crystal; theory; remark; result
O vacancy with two H inside, in amorphous InZnO (cation ratio In:Zn = 2:1); HSE06 (relaxed in HSE06); "a learned potential made the glass; not checked against measurements"; SD over sites of the vacancy-filling reaction energy per H atom, H2 gas as source, charge 0 before and 0 after filling, EF = E_CBM 0.17 eV
H-occupied O vacancy in amorphous In-Ga oxide with In:Ga = 3:1; HISS; "a learned potential made the glass; not checked against measurements"; "SD over sites of the vacancy-filling reaction energy per H atom, H2 gas as source, charge 0 before and +1 after filling, EF = E_CBM 0.26 eV; SD over sites of the vacancy-filling reaction energy per H atom, H2 gas as source, charge +2 before and +1 after filling, EF = E_CBM 0.56 eV"
two H trapped at one O vacancy in amorphous In–Ga–Zn–O with an In:Ga:Zn cation ratio of 5:1:6; DD-PBE0; "a learned potential made the glass; not checked against measurements"; "SD over sites of the vacancy-filling reaction energy per H atom, H2 gas as source, charge 0 before and 0 after filling, EF = E_CBM 0.20 eV; SD over sites of the vacancy-filling reaction energy per H atom, H2 gas as source, charge +2 before and 0 after filling, EF = E_CBM 0.18 eV"
single hydrogen atom at an oxygen vacancy site in amorphous In-Ga-Zn oxide, cation ratio In:Ga:Zn = 5:1:3; DFT-r2SCAN; "a learned potential made the glass; not checked against measurements"; "SD over sites of the vacancy-filling reaction energy per H atom, H2 gas as source, charge 0 before and +1 after filling, EF = E_CBM 0.29 eV; SD over sites of the vacancy-filling reaction energy per H atom, H2 gas as source, charge +2 before and +1 after filling, EF = E_CBM 0.31 eV"
an O vacancy holding two H in amorphous In-Ga oxide (In:Ga = 1:1); DD-PBE0; "a learned potential made the glass; not checked against measurements"; "SD over sites of the vacancy-filling reaction energy per H atom, H2 gas as source, charge 0 before and 0 after filling, EF = E_CBM 0.19 eV; SD over sites of the vacancy-filling reaction energy per H atom, H2 gas as source, charge +2 before and 0 after filling, EF = E_CBM 0.41 eV"
V_O-2H complex in a-In2O3; DD-PBE0; "a learned potential made the glass; not checked against measurements"; "SD over sites of the vacancy-filling reaction energy per H atom, H2 gas as source, charge 0 before and 0 after filling, EF = E_CBM 0.18 eV; SD over sites of the vacancy-filling reaction energy per H atom, H2 gas as source, charge +2 before and 0 after filling, EF = E_CBM 0.25 eV"
an O vacancy holding two H in amorphous In-Ga-Zn oxide (In:Ga:Zn = 2:1:3); DD-PBE0; "a learned potential made the glass; not checked against measurements"; "SD over sites of the vacancy-filling reaction energy per H atom, H2 gas as source, charge 0 before and 0 after filling, EF = E_CBM 0.34 eV; SD over sites of the vacancy-filling reaction energy per H atom, H2 gas as source, charge +2 before and 0 after filling, EF = E_CBM 0.24 eV"
O vacancy with two H inside, in amorphous GaZnO (cation ratio Ga:Zn = 5:1); DFT-HSE06; "a learned potential made the glass; not checked against measurements"; "SD over sites of the vacancy-filling reaction energy per H atom, H2 gas as source, charge 0 before and 0 after filling, EF = E_CBM 0.30 eV; SD over sites of the vacancy-filling reaction energy per H atom, H2 gas as source, charge +2 before and 0 after filling, EF = E_CBM 0.31 eV"
two H trapped at one O vacancy in amorphous In–Ga–Zn–O with an In:Ga:Zn cation ratio of 1:3:6; DD-PBE0; "a learned potential made the glass; not checked against measurements"; "SD over sites of the vacancy-filling reaction energy per H atom, H2 gas as source, charge 0 before and 0 after filling, EF = E_CBM 0.25 eV; SD over sites of the vacancy-filling reaction energy per H atom, H2 gas as source, charge +2 before and 0 after filling, EF = E_CBM 0.28 eV"
an O vacancy holding two H in amorphous InGaZnO4 (cooled at 3 K/ps); DFT-HSE06; "a learned potential made the glass; not checked against measurements"; "SD over sites of the vacancy-filling reaction energy per H atom, H2 gas as source, charge 0 before and 0 after filling, EF = E_CBM 0.24 eV; SD over sites of the vacancy-filling reaction energy per H atom, H2 gas as source, charge +2 before and 0 after filling, EF = E_CBM 0.41 eV"
an O vacancy holding two H in amorphous Ga-Zn oxide (Ga:Zn = 1:2); HSE06 (relaxed in HSE06); "a learned potential made the glass; not checked against measurements"; "SD over sites of the vacancy-filling reaction energy per H atom, H2 gas as source, charge 0 before and 0 after filling, EF = E_CBM 0.24 eV; SD over sites of the vacancy-filling reaction energy per H atom, H2 gas as source, charge +2 before and 0 after filling, EF = E_CBM 0.31 eV"
two H trapped at one O vacancy in amorphous In–Ga–Zn–O with an In:Ga:Zn cation ratio of 2:3:1; HSE06 (relaxed in HSE06); "a learned potential made the glass; not checked against measurements"; "SD over sites of the vacancy-filling reaction energy per H atom, H2 gas as source, charge 0 before and 0 after filling, EF = E_CBM 0.18 eV; SD over sites of the vacancy-filling reaction energy per H atom, H2 gas as source, charge +2 before and 0 after filling, EF = E_CBM 0.43 eV"
an O vacancy holding two H in amorphous In-Ga-Zn oxide (In:Ga:Zn = 4:1:1); DD-PBE0; "a learned potential made the glass; not checked against measurements"; SD over sites of the vacancy-filling reaction energy per H atom, H2 gas as source, charge +2 before and 0 after filling, EF = E_CBM 0.33 eV
two H trapped at one O vacancy in amorphous In–Ga–Zn–O with an In:Ga:Zn cation ratio of 4:2:3; DFT-HSE06; "a learned potential made the glass; not checked against measurements"; "SD over sites of the vacancy-filling reaction energy per H atom, H2 gas as source, charge 0 before and 0 after filling, EF = E_CBM 0.11 eV; SD over sites of the vacancy-filling reaction energy per H atom, H2 gas as source, charge +2 before and 0 after filling, EF = E_CBM 0.17 eV"